Q: What does r2SCAN give for the (11-23) face of Ca<sub>2</sub>Rh<sub>3</sub>Zn intermetallic (R-3m)?
A: The vacuum work function is 3.47 eV.

Task: estimate the HSE06 result for Cd2Sn2Sb3P (C2).
Answer: calculated lowest direct bandgap 0.34 eV and calculated band-gap energy (incl. SOC) 0.20 eV

Task: estimate the r2SCAN+rVV10 result for As<sub>4</sub>Se<sub>3</sub> (Pnma).
Answer: bulk modulus 12 GPa

Task: estimate the r2SCAN result for magnesium zirconium oxide (MgZrO<sub>3</sub>) (R-3).
Answer: stabilisation energy of the self-trapped hole relative to the delocalised hole 0.75 eV, single-particle level of the hole polaron measured from the VBM 2.03 eV and energy level above the VBM of a hole self-trapped on O 2.03 eV

Q: What does r2SCAN give for lithium rhodium niobium oxide (Li<sub>24</sub>RhNb<sub>7</sub>O<sub>32</sub>) (Cm)?
A: The volume is 9.2 Å3/atom.

Q: What does LDA give for a neutral vacant Pd site (VPd) in FeSi-type PdGa (under palladium-rich conditions)?
A: The ΔE<sub>f</sub> is 1.82 eV.

Q: What does r2SCAN give for Sc2Ni3Ge5 (Ibam)?
A: The bulk modulus is 126 GPa.

Task: estimate the HSE06+D3 result for indium aluminum arsenide (In<sub>7</sub>AlAs<sub>8</sub>) (F-43m).
Answer: calculated band-gap energy (incl. SOC) 0.75 eV, density 5.58 g/cm^3 and formation energy with respect to competing phases 9 meV/atom

Task: estimate the r2SCAN result for Hf5Sn2 (R-3m).
Answer: bulk modulus 114 GPa

Q: What does HSE06 give for calcium indium chloride (Ca<sub>2</sub>InCl<sub>5</sub>) (P2<sub>1</sub>/c)?
A: The calculated bandgap energy is 4.04 eV.

Task: estimate the r2SCAN result for the tapiolite FeTa<sub>2</sub>O<sub>6</sub>(103) surface.
Answer: surface formation energy 1.23 J/m²

Q: What does GW (G0W0 from r2SCAN) give for calcium palladium arsenide (Ca<sub>3</sub>PdAs<sub>2</sub>) (Pnma) (start: r²SCAN)?
A: The calculated bandgap energy is 0.71 eV.